First-principles data

rhombohedral Dy3 Li4 Sc1 Se8 (R-3m) by r2SCAN shifted to the HSE06 gap → real part of the refractive index at 589 nm with the electric field perpendicular to c 2.77, refractive index for 589 nm light polarised parallel to the c-axis 2.59
triclinic Au1 Cl6 Sb1 (P-1) by r2SCAN+rVV10 shifted to the HSE06 gap → n(589 nm) at 43° from c 2.01, n(589 nm) at 53° from the a axis 2.20, index of refraction at 589 nm along a principal axis tilted 32° from b 4.22
triclinic C22H44N2O4 (P-1) by r2SCAN+rVV10 shifted to the HSE06 gap → n(589 nm) at 45° from c 1.56, index of refraction at 589 nm along a principal axis tilted 35° from b 1.61, n(589 nm) at 16° from the a axis 1.62
hexagonal Cl9 Rb3 Ru2 (P63/mmc) by r2SCAN+rVV10 shifted to the HSE06 gap → real part of the refractive index at 589 nm with the electric field perpendicular to c 1.72, refractive index for 589 nm light polarised parallel to the c-axis 1.94
orthorhombic Cu1 O2 Rb1 Tl2 (Pnnm) by r2SCAN+rVV10 shifted to the HSE06 gap → refractive index at 589 nm for light polarized along a 2.28, n (E ∥ b, λ = 589 nm) 2.61, refractive index for 589 nm light polarised parallel to the c-axis 2.79
rhombohedral bismuth sulphide (Bi2S3) (R-3m) by r2SCAN shifted to the HSE06 gap + SOC → real part of the refractive index at 589 nm with the electric field perpendicular to c 5.10, refractive index for 589 nm light polarised parallel to the c-axis 4.32
C8H8Cl2O6 (P21/c) by r2SCAN+rVV10 shifted to the HSE06 gap → refractive index n for 589 nm light polarised almost normal to the a–b plane 1.55, n (E ∥ b, λ = 589 nm) 1.92, n(589 nm) at 6° from the a axis 1.96
trigonal Al1 H1 Si1 Sr1 (P3m1) by r2SCAN shifted to the HSE06 gap → real part of the refractive index at 589 nm with the electric field perpendicular to c 4.31, refractive index for 589 nm light polarised parallel to the c-axis 3.82
rhombohedral Ac3 S8 Tl3 U1 (R-3m) by r2SCAN+rVV10 shifted to the HSE06 gap → real part of the refractive index at 589 nm with the electric field perpendicular to c 2.32, refractive index for 589 nm light polarised parallel to the c-axis 2.25
tetragonal CmTeCl (P4/nmm) by r2SCAN+rVV10 shifted to the HSE06 gap → real part of the refractive index at 589 nm with the electric field perpendicular to c 3.60, refractive index for 589 nm light polarised parallel to the c-axis 3.25
triclinic C8H20Cu4N2O18P4 (P-1) by r2SCAN+rVV10 shifted to the HSE06 gap → n(589 nm) at 43° from c 1.62, n(589 nm) at 17° from the a axis 1.70, index of refraction at 589 nm along a principal axis tilted 43° from b 1.73
rhombohedral Fe1 O12 Rb2 Te3 (R-3m) by r2SCAN shifted to the HSE06 gap → real part of the refractive index at 589 nm with the electric field perpendicular to c 2.12, refractive index for 589 nm light polarised parallel to the c-axis 2.46
monoclinic Ca1 Hf1 Na2 O4 (P2/m) by r2SCAN shifted to the HSE06 gap → n(589 nm) at 38° from c 1.77, n (E ∥ b, λ = 589 nm) 1.85, n(589 nm) at 18° from the a axis 1.89
rhombohedral NiCoCm2O6 (R-3) by r2SCAN+U shifted to the HSE06 gap → real part of the refractive index at 589 nm with the electric field perpendicular to c 4.74, refractive index for 589 nm light polarised parallel to the c-axis 4.51
trigonal K3 O6 Pa1 Pb2 (P-3m1) by r2SCAN shifted to the HSE06 gap → real part of the refractive index at 589 nm with the electric field perpendicular to c 2.11, refractive index for 589 nm light polarised parallel to the c-axis 2.05
La2BiH2I (P-3m1) by r2SCAN shifted to the HSE06 gap + SOC → real part of the refractive index at 589 nm with the electric field perpendicular to c 3.16, refractive index for 589 nm light polarised parallel to the c-axis 3.58
monoclinic BrF4·2HF (Pc) by r2SCAN+rVV10 shifted to the HSE06 gap → n(589 nm) at 40° from the a axis 1.53, n (E ∥ b, λ = 589 nm) 1.65, n(589 nm) at 32° from c 1.73
rhombohedral Cs1 Lu1 Se2 (R-3m) by r2SCAN+rVV10 shifted to the HSE06 gap → real part of the refractive index at 589 nm with the electric field perpendicular to c 2.47, refractive index for 589 nm light polarised parallel to the c-axis 2.39
tetragonal F8 Mn1 Sr1 Zn2 (I-4) by r2SCAN+U shifted to the HSE06 gap → real part of the refractive index at 589 nm with the electric field perpendicular to c 1.52, refractive index for 589 nm light polarised parallel to the c-axis 1.51
LiAlOS (Pmc21) by r2SCAN shifted to the HSE06 gap → refractive index at 589 nm for light polarized along a 1.95, n (E ∥ b, λ = 589 nm) 1.88, refractive index for 589 nm light polarised parallel to the c-axis 1.85
monoclinic F6 Mg1 Mo1 (C2/m) by r2SCAN+U+rVV10 shifted to the HSE06 gap → n (E ∥ b, λ = 589 nm) 1.56, n(589 nm) at 37° from c 1.61, n(589 nm) at 49° from the a axis 1.64
RuBi4I2 (I4/m) by r2SCAN shifted to the HSE06 gap + SOC → real part of the refractive index at 589 nm with the electric field perpendicular to c 3.62, refractive index for 589 nm light polarised parallel to the c-axis 4.02
monoclinic C2H6FeO6 (P21/c) by r2SCAN+U+rVV10 shifted to the HSE06 gap → n(589 nm) at 39° from c 1.57, n (E ∥ b, λ = 589 nm) 1.57, n(589 nm) at 32° from the a axis 1.66
Ca3GaAs3 (P63/m) by r2SCAN+rVV10 shifted to the HSE06 gap → real part of the refractive index at 589 nm with the electric field perpendicular to c 3.85, refractive index for 589 nm light polarised parallel to the c-axis 3.02